First-principles data

Q: What does r2SCAN give for monoclinic Ga₅In₄Zn (C2)?
A: The field gradient Vzz (Zn) is 0.74 ×10²¹ V/m², the field gradient's asymmetry (Zn) is 0.68, the quadrupole coupling size (Zn) is 2.17 MHz and the highest NQR line (Zn) is 0.605 MHz.

Task: estimate the r2SCAN result for monoclinic Ru₂MgSr₆O₁₂ (C2/m).
Answer: Neel temperature 101 K, mean field temperature 389 K, Curie Weiss temperature -448 K, magnon bandwidth 67 meV, fastest magnon speed 27 km/s and slowest magnon speed 2.9 km/s

Q: What does r2SCAN give for tetragonal Pt₂Co (I4₁/amd)?
A: The states at Fermi level with spin-orbit coupling is 0.93 per eV per atom and the cohesive energy with spin-orbit coupling is 5.08 eV/atom.

Q: What does r2SCAN give for hexagonal Ni₄MgB (P6/mmm)?
A: The energy of formation is -0.17 eV per atom.

Q: What does r2SCAN+rVV10 give for tetragonal PdCu₂SiTe₄ (I-42m)?
A: The permittivity at 633 nm (ε1) is 2.8 and the permittivity at 633 nm (ε2) is 6.0.

Q: What does r2SCAN give for TiIrZn2 (Pmmn)?
A: The energy of formation is -0.53 eV per atom.

Q: What does r2SCAN give for monoclinic RbO₃ (rubidium ozonide) (P2₁/c)?
A: The mean electron mass is 18.00 electron masses.

Task: estimate the r2SCAN result for orthorhombic Pd₄Mg₃Sr₂ (Cmce).
Answer: states at the Fermi level per eV per atom of its element (Sr 4d) 0.43 and states at the Fermi level per eV per atom of its element (Pd 4d) 0.10